First-principles data

Co₂B in I4/mcm, tetragonal
functional: DFT (PBEsol)
formation energy: -0.31 eV/atom

KTi2F7 in Cmmm
functional: DFT (r2SCAN)
formation energy: -3.56 eV/atom

Sr6Al2O in Fm-3m
functional: DFT (r2SCAN)
formation energy: -0.68 eV/atom

BaLiSeF in P4/nmm
functional: DFT (PBEsol)
formation energy: -2.50 eV/atom

Rh7Au in Fm-3m
functional: PET-OMat-S (machine-learned potential)
formation energy: 0.11 eV/atom

Ta₃VAu₂ in P1, triclinic
functional: DFT (r2SCAN)
formation energy: -0.06 eV/atom

Ga7As5Sb2 in R3m
functional: PET-OMAD-S+D3(BJ) (machine-learned potential)
formation energy: -0.19 eV/atom

Cu₂Ge in Pnma, orthorhombic
functional: r²SCAN+rVV10
remark: doubtful: it includes the strain energy of another functional's geometry
formation energy: 0.10 eV/atom